DFT results

PBEsol (partly with r²SCAN force constants) + T-matrix and Boltzmann transport gives a Ge-for-Al substitution (GeAl) in AlSb (F4̄3m, #216) (1×10²⁰ cm⁻³ defects in the -1 charge state, Ge displaced on relaxation into an interstitial–vacancy-like pair, without phonon–carrier scattering) (remark: the same calculation in r2SCAN missed its lab check on dopants that give free carriers; the defect's scattering is probably a little low; from a small supercell, whose images affect the defect strongly) a drop in κ_lat at T = 300 K of 63 % and an added lattice thermal resistivity Δ(1/κ_L) at 300 K of 41 m K/kW. rev-vdW-DF2 gives Nb5 cluster on defective freestanding 1L-MoS₂, with 1 of every 16 top-face S atoms missing (no chemical reaction with the support) (remark: the same calculation in r2SCAN+rVV10 missed its lab check; rests on an intact structure that is metastable against reacting with the surface; the flat form isn't level) a heaped or upright minus flat-lying energy difference of -0.80 eV.